First-principles data

* cubic copper (Fm-3m, No. 225), point defect O_i, O at its preferred site, with 6 Cu in its coordination shell: r²SCAN vibrational energy ħω of O in the fixed host (lowest of three modes) 51 meV, vibrational energy ħω of O in the fixed host (middle of three modes) 51 meV, vibrational energy ħω of O in the fixed host (highest of three modes) 51 meV
* gas-phase dissociation nPr → C2H4 + CH3, parent molecule: propyl radical: PBE0-D3(BJ)//ωB97X-D3(BJ) (remark: not checked against measurements) bond dissociation energy at 0 K 1.18 eV
* amorphous Al2O3 with 7.2 OH/nm², reaction [C5HF6O2]* + Mo(CO)6 → [C5HF6O2]Mo(CO)5* + CO at a full inhibitor layer of hexafluoroacetylacetone (enol) (bound by Hhfac + OH* → C5HO2F6* + H2O; 2.7 per nm²), less one molecule per cell,, 1.11 nm² supercell, gas pressure 10 Pa: transition-state theory on rev-vdW-DF2//r²SCAN+rVV10 (remark: not checked against measurements; one patch of a glass that a learned potential made; the slab has a lower form; with estimated vibrations) Arrhenius activation energy of the reaction from the adsorbed state (250 °C) 1.92 eV, log10 of the rate constant of the reaction from the adsorbed state in s⁻¹ (250 °C) -6.3, log10 of the reverse rate constant in s⁻¹ (250 °C) 11.1, log10 of the reaction probability per collision (250 °C) -20.4
* tetragonal zirconium dioxide, point defect Pt_Zr: r²SCAN with HSE06 band edges (remark: such peaks were too low in GaN) emission peak if radiative (hole capture at charge -4) 2.06 eV
* gas-phase dissociative electron attachment e⁻ + GaMe2(SiH3) → GaMe2⁻ + SiH3: CCSD(T)//ωB97X-D3(BJ) (remark: not checked against measurements) thermochemical threshold energy at 0 K 1.93 eV
* bare (001) face of TiSi2 in the C54 structure (Strukturbericht notation), reaction BuPO3H2 → O2P(OH)Bu* + H* (by O-H scission; BuPO3H2 = butylphosphonic acid), 1.57 nm² supercell, gas pressure 10 Pa: transition-state theory on rev-vdW-DF2//r²SCAN+rVV10 (remark: this method missed its lab check on sticking probabilities; the slab has a lower form) Arrhenius activation energy of the reaction from the adsorbed state (250 °C) 0.42 eV, log10 of the rate constant of the reaction from the adsorbed state in s⁻¹ (250 °C) 9.6, log10 of the reaction probability per collision (250 °C) 0.0
* a Si dangling bond (backed by three O) with added F near the interface of SiO2 on Si(001) (model 3), 3.6 Å into the amorphous SiO2 from interface 2: HSE06 (remark: one site in one model; the site was built around H, so may be tight; a lower structure may be missing; not checked against measurements) passivation reaction energy (negative if exothermic) exchanging atoms with F2 molecules (Fermi level at mid-gap of Si) -6.16 eV, passivation reaction energy (negative if exothermic) from HF, releasing 1/2 H2 (Fermi level at mid-gap of Si) -3.26 eV
* GaN, layered hexagonal, buckling suppressed by constraint, cation-site dopants Zn (4.17%) and Si (4.17%), unstressed, disorder represented by a single Ga44Zn2Si2N48 quasirandom cell: r²SCAN (remark: not checked against measurements) lattice constant a 3.294 Å, lattice constant c 4.732 Å
* tetragonal Ti3Pd5 (P4/mmm, No. 123), at the r2SCAN equilibrium geometry: LAK (remark: the lattice has imaginary phonons at 295 K in one or more functionals) ballistic conductance per area (across the (001) plane) 0.299 ×10¹⁵ S/m², ballistic conductance per area (across the (100) plane) 0.595 ×10¹⁵ S/m², ballistic conductance per area (across the (110) plane) 0.602 ×10¹⁵ S/m², ballistic conductance per area (across the (101) plane) 0.577 ×10¹⁵ S/m², ballistic conductance per area (across the (111) plane) 0.595 ×10¹⁵ S/m²
* extra Ca atom in organosilicate glass (SiCOH) with one methyl group to three Si, Fermi energy at midgap: DD-PBE0 on r²SCAN geometries (remark: not checked against measurements; the glass is a bond-switching model) most stable charge state 2 e
* orthorhombic disilicon dinitride oxide (Cmc21, No. 36), point defect Sb_Si, charge state -1: r²SCAN Bader charge of N (one atom 2.1 Å from the defect's centre, the lower in value of 2 sorts there) -2.17 e, Bader charge of N (one atom 2.1 Å from the defect's centre, the higher in value of 2 sorts there) -2.11 e, Bader charge of O (one atom 2.1 Å from the defect's centre) -1.51 e, Bader charge of N (one atom 2.2 Å from the defect's centre) -2.12 e, Bader charge of Si (mean over 3 atoms 3.0 Å from the defect's centre) 3.11 e, Bader charge of N (one atom 3.0 Å from the defect's centre) -2.30 e
* diamond cubic silicon, point defect In_Si, charge 0, spin 1/2, about Cs symmetry, nucleus: Si with 4 Si at 2.35 to 2.36 Å, 3.71 Å from the atom with the most spin, mean of 2 alike: HSE06 (remark: the cell is far too small for this state) net spin on the atom (in its Voronoi cell) 0.028 electrons, net s spin on the atom (in its PAW sphere) 0.001 electrons, net p spin on the atom (in its PAW sphere) 0.013 electrons, net d spin on the atom (in its PAW sphere) 0.001 electrons
* bare anatase TiO2(101), reaction Ti(HCOO)2* + HCOOH(g) → Ti(HCOO)3* + H* (on O) at a top Ti atom (originally bonded to 5 O), 1.55 nm² cell: RPBE//r²SCAN+rVV10 (remark: not checked against measurements; a state may be metastable) reaction energy of the ligand's uptake 0.31 eV
* beta-silicon nitride, point defect C_i, charge -1, spin 1/2, about Cs symmetry, nucleus: N with 3 Si at 1.69 to 1.78 Å, 2.48 Å from the atom with the most spin, mean of 2 alike: HSE06 isotropic ¹⁴N hyperfine coupling a 1.85 MHz, axial ¹⁴N hyperfine coupling b (A∥ = a + 2b) 2.03 MHz, quadrupole coupling eQVzz/h of ¹⁴N -2.18 MHz, field-gradient asymmetry η 0.07, net spin on the atom (in its Voronoi cell) 0.032 electrons, net s spin on the atom (in its PAW sphere) 0.001 electrons
* amorphous HfO2 with 6.7 OH per nm², reaction [CHO2]* + HfCp(NMe2)3 → NMe2* + [CHO2]Hf(C5H5)(NMe2)2* (HfCp(NMe2)3 = (cyclopentadienyl)tris(dimethylamido)hafnium) at a full inhibitor layer of HCOOH (bound by HCOOH + OH* → CHO2* + H2O; 6.7 per nm²), less one molecule per cell,, 1.19 nm² cell, gas at 10 Pa: transition-state theory on rev-vdW-DF2//r²SCAN+rVV10 (remark: not checked against measurements; from a constrained structure, not a true saddle; one patch of a glass that a learned potential made; the top may be a constrained point on the way into the layer; with estimated vibrations) Arrhenius activation energy of the reaction from the adsorbed state (250 °C) 0.57 eV, log10 of the rate constant of the reaction from the adsorbed state in s⁻¹ (250 °C) 2.6, log10 of the reverse rate constant in s⁻¹ (250 °C) 4.9, log10 of the forward rate per site in s⁻¹, ignoring the reverse reaction (250 °C) -5.4
* zinc-blende GaAs (F-43m), C on As's site, charge -1: HSE06 (partly with r²SCAN force constants) + T-matrix (remark: not checked against measurements; the defect's scattering is probably a little low; a weak resonance can come from the cell's size) resonant phonon-scattering frequency 3.8 THz